Computed values

MoP3TaW (space group Amm2), C_P (next to 4 Mo and 2 W), 16.7% C substitution by r2SCAN -> density of states N(E) averaged over approximately E_F ± 0.4 eV 0.363 states/eV per atom
AlAu4 (space group R-3m) by PBEsol -> density of states N(E) averaged over approximately E_F ± 0.4 eV 0.310 states/eV per atom
Si4TaW (space group Cmmm) by PBE -> density of states N(E) averaged over approximately E_F ± 0.4 eV 0.253 states/eV per atom
Hf4C3N (space group Pm-3m), Y substituting for Hf (next to 4 C and 2 N), 6.25% Y by LAK -> density of states N(E) averaged over approximately E_F ± 0.4 eV 0.156 states/eV per atom
AgW4 (space group I4/mmm), In_Ag, substituted fraction x = 1/5 by PBEsol -> density of states N(E) averaged over approximately E_F ± 0.4 eV 0.758 states/eV per atom
CuScSi (space group P31m), neutral Cu_Sc, 27-atom simulation cell by PBEsol -> density of states N(E) averaged over approximately E_F ± 0.4 eV 0.331 states/eV per atom
Ti2NbVO8 (space group P1) by PBEsol -> density of states N(E) averaged over approximately E_F ± 0.4 eV 0.389 states/eV per atom, degree of spin polarisation around E_F 72.90 %, largest atomic spin magnetic moment 1.147 μB, alloy formation enthalpy from the Pc parent compounds TiVO4 and TiNbO4 -20.39 meV/atom
W3MoSi8 (space group Pmmm) by PBE -> density of states N(E) averaged over approximately E_F ± 0.4 eV 0.137 states/eV per atom
CSi7 (space group P-43m) by PBEsol -> density of states N(E) averaged over approximately E_F ± 0.4 eV 0.094 states/eV per atom
CoNi2PdSi8 (space group Pmm2) by r2SCAN -> density of states N(E) averaged over approximately E_F ± 0.4 eV 0.191 states/eV per atom, alloy formation enthalpy from the Pmmm parent compounds CoNi3Si8 and CoPd3Si8 14.40 meV/atom
AgPt2Zn (space group P4/mmm), Au_Ag, substituted fraction x = 1/8 by optB86b-vdW -> density of states N(E) averaged over approximately E_F ± 0.4 eV 0.378 states/eV per atom
NbRu4TaTi2 (space group P4/mmm), neutral B_i, 32-atom simulation cell by r2SCAN -> density of states N(E) averaged over approximately E_F ± 0.4 eV 0.575 states/eV per atom
Ge8Pb3Si3 (space group Cm) by AM05 -> density of states N(E) averaged over approximately E_F ± 0.4 eV 0.140 states/eV per atom
Al2Co (space group P-3m1) by LDA -> density of states N(E) averaged over approximately E_F ± 0.4 eV 0.666 states/eV per atom, degree of spin polarisation around E_F -7.32 %, largest atomic spin magnetic moment 0.309 μB
AuBiCuSn (space group P3m1) by r2SCAN -> density of states N(E) averaged over approximately E_F ± 0.4 eV 0.384 states/eV per atom
HfN4Zr3 (space group Pm-3m) by LAK -> density of states N(E) averaged over approximately E_F ± 0.4 eV 0.317 states/eV per atom
PbSnZnSe3 (space group P3m1), neutral Se vacancy (next to 3 Pb and 3 Sn), 24-atom cell by rev-vdW-DF2 -> density of states N(E) averaged over approximately E_F ± 0.4 eV 0.195 states/eV per atom
Ge4Ir3La2Mn3 (space group P2/m) by r2SCAN -> density of states N(E) averaged over approximately E_F ± 0.4 eV 0.535 states/eV per atom, degree of spin polarisation around E_F -16.86 %, largest atomic spin magnetic moment 3.213 μB
C4HfMoTi2 (space group P2/m), neutral Vac_C (next to 1 Hf, 2 Mo and 3 Ti), 32-atom simulation cell by r2SCAN -> density of states N(E) averaged over approximately E_F ± 0.4 eV 0.293 states/eV per atom
Pt2Si (space group P31m), Ag substituting for Pt (11-fold site), 1 in 18 by PBEsol -> density of states N(E) averaged over approximately E_F ± 0.4 eV 0.141 states/eV per atom
BaBi2Pd2 (space group P4/mmm) by rVV10 -> density of states N(E) averaged over approximately E_F ± 0.4 eV 0.589 states/eV per atom
C3GeSi4 (space group P-43m), neutral Si_Ge, 32-atom simulation cell by PBE (remark: doubtful) -> density of states N(E) averaged over approximately E_F ± 0.4 eV 0.104 states/eV per atom
CHfSiZr (space group Pmc2_1) by PBEsol -> density of states N(E) averaged over approximately E_F ± 0.4 eV 0.287 states/eV per atom
MoNb2S8W (space group Pmm2) by LDA -> density of states N(E) averaged over approximately E_F ± 0.4 eV 0.382 states/eV per atom